Calculated properties

crystal & space group & case & functional & result \\
\hline
RuPt3 (104) surface & P4/nmm, No. 129 & slab: large & RPBE & *H2O adsorption energy ΔE from RPBE -0.30 eV; *NH3 adsorption energy ΔE from RPBE -0.83 eV; DFT-RPBE adsorption energy of H2O relative to that of NH3 0.522 eV \\
Bi5Ir2O12 (10-1) surface & C2/m, No. 12 & slab: large & RPBE & *H2O adsorption energy ΔE from RPBE -0.39 eV; *NH3 adsorption energy ΔE from RPBE -0.28 eV; DFT-RPBE adsorption energy of H2O relative to that of NH3 -0.115 eV \\
L10 NiCu (101) surface & - & slab: large & RPBE & *H2O adsorption energy ΔE from RPBE -0.10 eV; *NH3 adsorption energy ΔE from RPBE -0.47 eV; DFT-RPBE adsorption energy of H2O relative to that of NH3 0.372 eV \\
TaMoB & Cmcm, No. 63 & slab: large & RPBE & *H2O adsorption energy ΔE from RPBE -0.60 eV; *NH3 adsorption energy ΔE from RPBE -0.95 eV; DFT-RPBE adsorption energy of H2O relative to that of NH3 0.345 eV \\
Ti2FeRu2Rh3B2 (310) surface & Pbam, No. 55 & slab: large & RPBE & *H2O adsorption energy ΔE from RPBE -0.69 eV; *NH3 adsorption energy ΔE from RPBE -0.92 eV; DFT-RPBE adsorption energy of H2O relative to that of NH3 0.231 eV \\
Y12Ni6Cd (110) surface & Im-3, No. 204 & slab: large & RPBE & *H2O adsorption energy ΔE from RPBE -0.68 eV; *NH3 adsorption energy ΔE from RPBE -0.70 eV; DFT-RPBE adsorption energy of H2O relative to that of NH3 0.023 eV \\
alpha-Sr2VO4 (001) surface & - & slab: large & RPBE & *H2O adsorption energy ΔE from RPBE -0.53 eV \\
ScAg2In (110) surface & Fm-3m, No. 225 & slab: large & RPBE & *H2O adsorption energy ΔE from RPBE -0.64 eV; *NH3 adsorption energy ΔE from RPBE -0.85 eV; DFT-RPBE adsorption energy of H2O relative to that of NH3 0.207 eV \\
LuNiRu (011) surface & Imma, No. 74 & slab: large & RPBE & *H2O adsorption energy ΔE from RPBE -0.77 eV; *NH3 adsorption energy ΔE from RPBE -0.83 eV; DFT-RPBE adsorption energy of H2O relative to that of NH3 0.062 eV \\
K2NiF4-type Sr2RuO4 (001) surface & - & slab: large & RPBE & *H2O adsorption energy ΔE from RPBE -0.58 eV \\